1. free-standing (101)-cut membrane of rutile-structured TiO₂ (P42/mnm) comprising 6 cationic layers, εxx = εyy = -2%, clean slab: one-shot HSE06 on r2SCAN+rVV10 orbitals and geometries (remark: not checked against measurements; the k-mesh can miss a band edge) ionisation energy (mean of both faces) 7.77 eV
2. unsupported 4-cation-layer Hf₀.₅Zr₀.₅O₂ (100) slab cleaved from the centrosymmetric orthorhombic Pbcn phase, clean slab, Hf and Zr on alternating planes, indexed to a 4.9 × 5.7 × 5.2 Å bulk cell: r2SCAN+rVV10 (remark: the same calculation in HSE06 missed its lab check; the k-mesh can miss a band edge) ionisation energy (from the bulk band edge, mean of both faces) 7.97 eV
3. a free-standing (001) film of 4 cation layers cut from monoclinic (P21/c) HfO2, with 2 H2O taken up on each face per 26 Å² cell: r2SCAN+rVV10 (remark: the same calculation in HSE06 missed its lab check; sensitive to the arrangement of H; the k-mesh can miss a band edge) ionisation energy (from the bulk band edge, mean of both faces) 6.28 eV
4. isolated slab with 7 metal-atom layers built from bulk P21/c ZrO₂ in the (001) orientation, nothing adsorbed on either face: one-shot HSE06 on r2SCAN+rVV10 orbitals and geometries (remark: this method missed its lab check; the k-mesh can miss a band edge) ionisation energy (from the bulk band edge, mean of both faces) 8.34 eV
5. free-standing (100)-cut membrane of rutile-structured SnO₂ (P42/mnm) comprising 6 cationic layers, in-plane lattice: relaxed, reference area: as cut, surfaces: bare: one-shot HSE06 on r2SCAN+rVV10 orbitals and geometries (remark: not checked against measurements; the k-mesh can miss a band edge) ionisation energy (mean of both faces) 9.35 eV